* Cs2MgZnAg2Se4 [C222]: N12 electron band mass 0.27 m0
* ZnTiIrGa [F-43m]: PBEsol electron band mass 1.64 m0
* Sr2CdP2 [Cmc2_1]: PBEsol electron band mass 0.16 m0
* GeSi4C5 [P3m1]: AK13 electron band mass 0.41 m0